Relaxed structures from a DFT study of these cases:
- H2 adsorbed on amorphous Al2O3 with 7.2 OH per nm², carrying the product of O-H* + Ru(EtCp)(dmpd) → O-Ru(EtCp)* + Hdmpd
- the reaction Ru(EtCp)* + H2 → RuH* + EtCpH on amorphous Al2O3 with 7.2 OH per nm², carrying the product of O-H* + Ru(EtCp)(dmpd) → O-Ru(EtCp)* + Hdmpd
- the reaction Ru(EtCp)* + H2 → RuH(EtCp)* + H* (with that H on an atom that held the fragment) on amorphous Al2O3 with 7.2 OH per nm², carrying the product of O-H* + Ru(EtCp)(dmpd) → O-Ru(EtCp)* + Hdmpd

They can include metastable forms and reference structures, such as a clean host or a free molecule. Learned potentials proposed many of the starting structures, and made any amorphous part.

A slab (Al36H14O61Ru), relaxed in r2SCAN+rVV10 with the first 52 atoms held:
112
Lattice="10.3634 0 0 -0.0736 10.699 0 0 0 30" pbc="T T F"
H 0.559 4.656 6
H 9.607 0.713 6.198
H 5.632 10.403 6.731
O 0.467 5.129 6.828
O 9.748 10.666 6.761
H 9.216 6.821 7.071
O 5.081 10.394 7.52
H 5.85 3.325 7.611
H 1.074 0.032 7.696
O 8.667 6.339 7.703
O 9.895 2.857 7.856
O 7.309 9.059 7.923
O 7.394 1.112 8.008
O 5.21 2.731 8.013
O 2.407 3.369 8.13
Al 9.449 4.684 8.081
Al 1.776 5.05 8.104
O 2.843 6.349 8.106
Al 8.641 10.293 8.097
O 1.708 0.529 8.281
Al 1.059 2.227 8.485
Al 5.694 1.061 8.626
O 7.882 4.029 8.639
O 9.609 8.793 8.656
Al 8.473 2.212 8.85
Al 5.698 9.097 8.78
Al 8.071 7.672 8.858
O 3.776 9.044 9.201
Al 3.864 3.176 9.336
O 0.419 4.942 9.326
O 9.387 0.712 9.424
Al 3.141 7.388 9.432
O 4.031 1.361 9.509
O 6.329 7.542 9.528
Al 2.936 10.63 9.5
O 5.972 10.427 9.972
Al 6.879 4.149 10.114
O 0.801 2.328 10.245
O 5.134 4.168 10.174
Al 10.305 8.272 10.16
O 1.593 7.613 10.329
O 9.011 7.104 10.36
O 7.605 2.534 10.503
O 2.728 4.054 10.619
Al 0.226 0.58 10.739
O 4.096 6.629 10.674
Al 0.954 4.024 10.782
O 1.936 10.629 10.955
O 7.274 5.504 11.122
Al 5.875 6.843 11.183
O 9.971 9.604 11.252
Al 4.009 4.947 11.604
Al 8.897 5.936 11.702
Al 5.886 10.133 11.65
O 10.054 4.553 11.943
Al 8.023 1.814 12.081
Al 1.988 7.263 12.086
O 9.74 1.317 12.211
O 6.358 8.449 12.203
O 4.388 10.54 12.523
O 6.883 0.574 12.574
O 2.488 5.646 12.578
O 5.243 5.937 12.63
O 4.514 3.525 12.704
O 0.266 7.405 12.652
Al 2.545 10.39 12.694
Al 10.094 9.11 12.896
O 7.644 3.153 13.141
O 2.728 8.532 13.071
O 2.31 1.414 13.33
O 8.608 5.908 13.514
O 0.868 10.221 13.536
Al 0.374 1.195 13.728
Al 6.019 3.394 13.673
Al 3.461 2.61 13.782
Al 9.667 4.347 13.804
Al 7.069 8.505 13.885
O 8.816 8.579 13.945
Al 5.325 0.201 14.084
O 0.337 2.929 14.234
Al 2.267 5.358 14.326
Al 5.114 6.145 14.338
O 5.074 1.944 14.473
O 0.546 5.504 14.539
Al 9.95 7.028 14.461
H 1.206 3.236 14.646
O 2.715 3.768 14.814
O 6.488 7.127 14.805
O 6.633 9.995 14.781
O 9.394 0.941 14.947
O 6.03 4.686 14.919
O 3.484 6.584 14.884
O 3.863 9.998 14.925
Al 2.826 8.344 14.957
Al 7.645 5.618 15.097
O 0.96 8.047 15.176
O 8.641 4.112 15.341
Al 8.083 0.008 15.728
Al 9.09 2.489 15.947
O 8.848 6.725 15.945
H 3.874 10.102 15.895
H 0.741 8.486 16.008
H 8.572 7.58 16.343
O 7.611 1.566 16.497
Ru 5.716 2.178 16.502
O 3.002 8.631 16.699
O 8.527 9.387 16.747
H 5.228 0.773 16.964
O 10.291 2.515 17.169
H 2.88 7.925 17.332
H 0.241 3.339 17.538
H 8.737 9.591 17.66

A slab (Al36C7H22O61Ru), relaxed in r2SCAN+rVV10 with the first 52 atoms held:
127
Lattice="10.3634 0 0 -0.0736 10.699 0 0 0 30" pbc="T T F"
H 0.559 4.656 6
H 9.607 0.713 6.198
H 5.632 10.403 6.731
O 0.467 5.129 6.828
O 9.748 10.666 6.761
H 9.216 6.821 7.071
O 5.081 10.394 7.52
H 5.85 3.325 7.611
H 1.074 0.032 7.696
O 8.667 6.339 7.703
O 9.895 2.857 7.856
O 7.309 9.059 7.923
O 7.394 1.112 8.008
O 5.21 2.731 8.013
O 2.407 3.369 8.13
Al 9.449 4.684 8.081
Al 1.776 5.05 8.104
O 2.843 6.349 8.106
Al 8.641 10.293 8.097
O 1.708 0.529 8.281
Al 1.059 2.227 8.485
Al 5.694 1.061 8.626
O 7.882 4.029 8.639
O 9.609 8.793 8.656
Al 8.473 2.212 8.85
Al 5.698 9.097 8.78
Al 8.071 7.672 8.858
O 3.776 9.044 9.201
Al 3.864 3.176 9.336
O 0.419 4.942 9.326
O 9.387 0.712 9.424
Al 3.141 7.388 9.432
O 4.031 1.361 9.509
O 6.329 7.542 9.528
Al 2.936 10.63 9.5
O 5.972 10.427 9.972
Al 6.879 4.149 10.114
O 0.801 2.328 10.245
O 5.134 4.168 10.174
Al 10.305 8.272 10.16
O 1.593 7.613 10.329
O 9.011 7.104 10.36
O 7.605 2.534 10.503
O 2.728 4.054 10.619
Al 0.226 0.58 10.739
O 4.096 6.629 10.674
Al 0.954 4.024 10.782
O 1.936 10.629 10.955
O 7.274 5.504 11.122
Al 5.875 6.843 11.183
O 9.971 9.604 11.252
Al 4.009 4.947 11.604
Al 5.886 10.129 11.642
Al 8.893 5.935 11.697
O 10.054 4.563 11.94
Al 8.023 1.821 12.084
Al 1.994 7.275 12.084
O 9.736 1.312 12.214
O 6.364 8.449 12.187
O 4.387 10.546 12.504
O 6.865 0.586 12.579
O 2.487 5.656 12.572
O 5.235 5.953 12.622
O 0.278 7.426 12.661
Al 2.548 10.411 12.696
O 4.534 3.524 12.756
Al 10.1 9.127 12.897
O 2.736 8.547 13.069
O 7.66 3.151 13.156
O 2.346 1.417 13.367
O 8.612 5.931 13.508
O 0.871 10.242 13.535
Al 0.375 1.216 13.738
Al 6.042 3.368 13.736
Al 9.672 4.357 13.807
Al 3.498 2.606 13.861
Al 7.068 8.497 13.865
O 8.815 8.602 13.941
Al 5.349 0.227 14.036
O 0.354 2.95 14.203
Al 2.262 5.371 14.315
Al 5.118 6.148 14.326
O 0.545 5.524 14.54
Al 9.954 7.046 14.454
O 5.114 1.929 14.567
H 1.23 3.262 14.605
O 2.689 3.785 14.82
O 6.485 7.141 14.802
O 6.602 9.969 14.753
O 6.047 4.717 14.904
O 3.488 6.588 14.883
Al 2.838 8.354 14.941
O 3.881 10.009 14.92
O 9.4 0.966 14.964
Al 7.644 5.64 15.087
O 0.97 8.064 15.171
O 8.645 4.145 15.339
Al 8.041 0.03 15.653
Al 8.928 2.492 15.94
O 8.847 6.755 15.942
H 3.903 10.114 15.887
H 0.777 8.453 16.032
O 7.388 1.588 16.226
H 8.556 7.609 16.328
O 3.001 8.611 16.699
O 8.45 9.456 16.749
Ru 5.506 2.206 16.797
H 3.777 4.463 17.061
H 2.647 2.042 17.309
O 9.995 2.497 17.293
H 2.933 7.854 17.28
C 4.181 3.635 17.623
H 8.814 9.711 17.598
C 3.593 2.349 17.736
H 10.271 3.334 17.663
H 5.811 9.835 17.822
H 3.393 10.366 18.216
C 5.439 3.613 18.329
H 6.135 4.436 18.407
C 4.489 1.505 18.493
C 5.396 9.889 18.83
C 4.236 0.084 18.87
C 5.62 2.31 18.884
H 5.14 8.874 19.135
H 6.478 1.976 19.448
H 6.182 10.251 19.497
H 3.813 0.084 19.883
